[GFN1-xTB (tight binding)] orthorhombic In₄GaP₄As (Imm2, No. 44): bulk modulus B = 67 GPa